Calculations on a freestanding sheet of MoS2 (molybdenum(IV) sulfide) (+3% uniaxial strain along a shortest lattice vector, other dimensions held) with PET-OMat-S (machine-learned potential) (remark: without LO-TO splitting) yield a highest zone-center phonon frequency of 453 cm-1. With PBEsol, we obtain for Ca3BPO3 in P63/mmc (remark: doubtful) a hole mass (harmonic mean over directions) of 1.359 m_e.